Computed values

NaBiTe<sub>2</sub> (R-3m, #166), (11-20) facet, 6.8 Å thick layer by PBE -> valence band maximum below the vacuum level 4.50 eV
InAlPAs (Cc, #9), (010) facet, 8.2 Å thick layer by PBEsol -> mean nearest-neighbour distance 2.421 angstrom, film thickness (nucleus to nucleus) 6.817 angstrom, minimum interatomic distance 2.335 angstrom
CuZnSSe (P3m1, #156), (11-20) facet, 7.6 Å thick layer by PBEsol -> DOS within ~0.2 eV of E<sub>F</sub> 0.455 states/eV per atom
GaAlO<sub>3</sub> (R3m, #160), 2D form, 1 monolayer by PBE0@PBE (remark: doubtful) -> valence band maximum below the vacuum level 7.76 eV
CdZnTe2 (P3m1), (11-20) surface, 4.4 Å film by PBEsol -> valence band maximum below the vacuum level 5.61 eV
Co2PtPd (Cmmm), neutral Pd vacancy, 32-atom cell by revTPSS -> DOS within ~0.4 eV of E<sub>F</sub> 1.138 states/eV per atom, spin polarisation in the vicinity of the Fermi level -68.31 %, net μ<sub>spin</sub> per cell 37.02 μ_B, largest single-site spin moment (m<sub>max</sub>) 2.008 μ_B
In<sub>3</sub>AlGaN<sub>2</sub>Sb<sub>3</sub> (Cm, #8), (010) facet, 8.0 Å thick layer by r2SCAN -> theoretical E<sub>g</sub> (direct) 0.597 eV
ordered HgS<sub>0.75</sub>Te<sub>0.25</sub> (P-4m2, #115), bismuth substituting for mercury (Bi<sub>Hg</sub>) (next to 4 S), doped with 12.5% bismuth by PBEsol -> cell length a 4.407 angstrom, unit cell dimension c 11.92 angstrom, average nearest-neighbor distance at the 4-coordinate dopant site 2.719 angstrom, volume change per atom 4.660 %
In<sub>6</sub>Te<sub>2</sub>Se<sub>3</sub>S (Cm, #8), 2D form, 1 monolayer by PBE+D3(BJ) -> theoretical energy band gap 1.56 eV
cubic SrCl<sub>2</sub>, neutral hydrogen at an interstitial site (H<sub>i</sub>), 24-atom host supercell, Sr-rich regime by r2SCAN -> energy of formation 2.21 eV
Rh<sub>2</sub>Bi (Fm-3m, #225), neutral vacant rhodium site (Va<sub>Rh</sub>), periodic cell with 24 atoms by r2SCAN -> DOS within ~0.4 eV of E<sub>F</sub> 0.488 states/eV per atom
hcp Ag (P6<sub>3</sub>/mmc, #194), (0001) facet, 7.1 Å thick layer by r²SCAN+D3(BJ) (remark: doubtful: it includes the strain energy of another functional's geometry) -> γ<sub>surf</sub> 1.22 J/m2; vs lab value: Ag (Fm-3m): mean surface energy = 1.14 J/m² (crystal-vapor)
CaGaN (P4/nmm, #129), magnesium substituting for calcium (Mg<sub>Ca</sub>), on 1 of 8 sublattice sites by PBE -> cell length a 3.550 angstrom, unit cell dimension c 7.544 angstrom, average nearest-neighbor distance at the 5-coordinate dopant site 2.397 angstrom, volume change per atom -2.340 %
ordered PtSe<sub>1.25</sub>Te<sub>0.75</sub> (P3m1, #156), chlorine substituting for tellurium (Cl<sub>Te</sub>) (site 1 of 3), on 1 of 9 sublattice sites by MACE-MPA-0 (machine-learned potential) (remark: doubtful: it includes the strain energy of another functional's geometry) -> energy of substitution 0.30 eV
ScAlIn<sub>2</sub>O<sub>6</sub> (Cm, #8) by SCAN -> harmonic average of the effective mass of holes over crystal directions 3.199 m_0
Li<sub>2</sub>AgP (P6<sub>3</sub>/mmc, #194), cadmium substituting for lithium (Cd<sub>Li</sub>), doped with 25% cadmium by LDA -> DOS within ~0.4 eV of E<sub>F</sub> 0.207 states/eV per atom
CdO (F-43m, #216), neutral vacant oxygen site (Va<sub>O</sub>), 32-atom host supercell, O-rich regime by MACE-MPA-0 (machine-learned potential) -> energy of formation 2.63 eV
HfC (P6<sub>3</sub>mc, #186), (11-20) facet, 3.8 Å thick layer by LDA -> theoretical energy band gap 0.00 eV
ordered Ta<sub>1.5</sub>Nb<sub>0.5</sub>O<sub>5</sub> (Amm2, #38), neutral vacant tantalum site (Va<sub>Ta</sub>) (site 1 of 3), periodic cell with 28 atoms by PBEsol -> average outward displacement of the defect's nearest neighbors -0.140 angstrom, greatest distance moved by any host atom 0.845 angstrom
L12-ordered AgAu<sub>3</sub> by EAM (force field) -> Voigt–Reuss–Hill shear modulus 32.22 GPa, Hill-averaged Young's modulus 90.43 GPa, mixing energy relative to Ag and Au in the Fm-3m structure -3.975 meV per atom
PbS2 (I4/mcm), P substituting for S, 1 in 16 by PBEsol (remark: doubtful) -> energy of substitution 0.80 eV
HfSc3N4 (Pm-3m) by WC (remark: doubtful: it includes the strain energy of another functional's geometry) -> mixing energy relative to HfN and ScN in the Fm-3m structure -76.07 meV per atom
In<sub>4</sub>GaAsPSb<sub>3</sub> (Cm, #8) by PBEsol -> ρ<sub>calc</sub> 5.522 g/cc, mean nearest-neighbour distance 2.592 angstrom, cell length a 14.55 angstrom, unit-cell parameter b 4.412 angstrom, unit cell dimension c 10.78 angstrom, lattice angle β of the conventional cell 119.6 °
Hf2ZrTiO8 (P-42m) by PET-OMAD-S (machine-learned potential) -> maximum zone-centre phonon frequency ω<sub>max</sub> of the modelled cell 728.1 cm^-1